DFT results

optB88-vdW//rev-vdW-DF2 gives the reaction Si2H6* + F* → SiH3SiH2* + HF* on Si/Ti-terminated Ti5Si3(0001) (remark: not checked against measurements; the program warned about an electronic state) a reaction energy for separately adsorbed reactants and products of 2.06 eV.
r²SCAN+rVV10 gives the short-circuited TiN(111)/Pca2_1-Hf0.5Zr0.5O2(001)/TiN(111) heterostructure with each electrode terminated by its Ti plane (8 cation planes thick, ordered alloy, rock-salt TiN strained to fit the film, abrupt single-domain model, polarization counted from cubic fluorite, with Nb in place of the metal of the electrode's first plane at its top interface, polarized toward the top interface, planes counted from the interface that the polarization points away from) (remark: not checked against measurements) an average atoms-in-molecules (AIM) charge per cation in cation layer 1 of 2.24 e, an average atoms-in-molecules (AIM) charge per cation in cation layer 2 of 2.66 e, an average atoms-in-molecules (AIM) charge per cation in cation layer 3 of 2.67 e, an average atoms-in-molecules (AIM) charge per cation in cation layer 4 of 2.67 e, an average atoms-in-molecules (AIM) charge per cation in cation layer 5 of 2.67 e and an average atoms-in-molecules (AIM) charge per cation in cation layer 6 of 2.67 e.